Calculated properties

ZrO2:(Sc,H) in the polar Pca2₁ phase, 3.12% cation-site Sc and 1.56% anion-site H, zero stress, one Zr31ScO63H special quasirandom structure (SQS) | LDA (remark: not checked against measurements) | lattice constant a: 5.207 Å | lattice constant b: 5.014 Å | lattice constant c: 5.032 Å
a single Rh adatom at a close-packed step of V(110) | transition-state theory on r²SCAN+rVV10 with PBEsol's prefactor (remark: this method missed its lab check on barriers; the adatom is metastable, as it's lower once it enters or rearranges the surface; the prefactor is assumed, and may be tenfold off) | rate per path of descending the step by exchange (25 °C): 2.3e+06 s⁻¹ | rate per path of descending the step by exchange (100 °C): 3.4e+07 s⁻¹ | rate per path of descending the step by exchange (250 °C): 7.6e+08 s⁻¹ | rate per path of descending the step by exchange (400 °C): 4.3e+09 s⁻¹
Ta(NH3)Cp2 adsorbed on N-terminated ε-TaN(10-11) | rev-vdW-DF2 | Ta-N bond length within the adsorbate: 2.37 Å
cyclo[CH2CH2CH2CH2CH2]* → cyclo[CH2CH2CH2CH2CH]* + H* step on η2-CuAl(001) (Al/Cu termination, axes b < c < a) | RPBE//rev-vdW-DF2 (remark: not checked against measurements) | reaction energy (each species adsorbed separately): 0.17 eV
Al2O3 on 4H-SiC(0001), Al atom (bonded to 2 O at 1.78 to 1.84 Å, 1 C at 2.00 Å and 1 Al at 2.49 Å; 2.0 Å from the defect's centre; 1.1 Å into the amorphous Al2O3 from the interface at the C face (000-1) of 4H-SiC) at an O vacancy (charge -2; 1.8 Å into the amorphous Al2O3 from the interface at the C face (000-1) of 4H-SiC) in a stack | PBEsol ΔSCF on HSE06 geometries (remark: atoms' shifts narrowly missed their lab check; one small model of the interface; the frozen core made Al's shifts 12% off in test molecules) | core-level Al 2p binding-energy shift (relative to the same atom without the defect): -2.23 eV | initial-state part of the Al 2p shift (relative to the same atom without the defect): -1.74 eV | final-state (screening) part of the Al 2p shift (relative to the same atom without the defect): -0.49 eV
monoclinic HfO2 (P21/c), Cu_i–Al_Hf complex, charge +1, spin 1/2, about C1 symmetry, nucleus: Hf with 7 O at 2.07 to 2.22 Å and 1 Cu at 2.69 Å, 2.69 Å from the atom with the most spin | HSE06 (remark: hardly checked against measurements for such a metal; the isotropic part lacks core polarization) | isotropic ¹⁷⁷Hf hyperfine coupling a: -4.02 MHz | axial ¹⁷⁷Hf hyperfine coupling b (A∥ = a + 2b): -0.20 MHz
MoSi2 (I4/mmm), Ga_Si, element-rich limits at μi = μi(pure element) or where a vacancy formation energy reaches zero, other compounds neglected | RPBE on r²SCAN geometries (remark: not checked against measurements; may not be converged with the cell's size) | solution energy (Mo-rich, Ga from bulk Ga): -0.15 eV | solution energy (Si-rich, Ga from bulk Ga): 0.55 eV
wurtzite ZnO(0001) with a bridging hydroxyl coverage of 5.6 OH/nm², reaction O-H* + In(NMe2)3 → O-In(NMe2)2* + HNMe2 (first ligand exchange), lateral cell area of 1.08 nm² | r²SCAN+rVV10 (remark: this method missed its lab check on barriers; a more strongly bound state lies off this path; the polar slab has an unscreened field) | activation barrier (from the adsorbed state): 0.59 eV | overall barrier (largest rise from any state to a later one, desorption included): 0.83 eV
C-substituted AlAs (F-43m, 1.56% C occupancy on the As site, 3.4×10²⁰ cm⁻³), neutral dopants in a periodic supercell, undoped r2SCAN lattice parameters, without SOC | r²SCAN (remark: not checked against measurements) | shift on doping of the lowest level into which the conduction band edge splits: -0.001 eV | spectral weight of the lowest level into which the conduction band edge splits: 66 % | shift on doping of the second-lowest level into which the conduction band edge splits: 0.055 eV | spectral weight of the second-lowest level into which the conduction band edge splits: 33 %
mixed OH- and H-terminated Ge(100)-(2×1), one of each on every dimer, OH all on one side of the dimer row, reaction O-H* + TiCl4 → O-TiCl3* + HCl (first ligand exchange), lateral cell area of 1.28 nm² | transition-state theory on HSE06-D3(BJ)//r²SCAN+rVV10 (remark: r2SCAN+rVV10 missed its lab check on barriers) | log10 of the rate constant of crossing the barrier in s⁻¹ (from the adsorbed state, 100 °C): 4.8 | log10 of the rate constant of crossing the barrier in s⁻¹ (from the adsorbed state, 200 °C): 6.4 | log10 of the rate constant of crossing the barrier in s⁻¹ (from the adsorbed state, 300 °C): 7.5 | log10 of the rate constant of crossing the barrier in s⁻¹ (from the adsorbed state, 400 °C): 8.2
ordered AlSb0.5As0.5 (P-4m2), Ta_i, chemically ordered alloy | DD-RSH-CAM (remark: a lower state may be missing; this method missed its lab check) | highest stable charge: 2 e | lowest stable charge: 0.00 e
Zn atom inserted into amorphous La2Si2O7, most stable site in each amorphous cell, cell-averaged | HSE06 on r²SCAN geometries (remark: not checked against measurements; a learned potential made the glass) | transition level above valence band (+2/0): 4.30 eV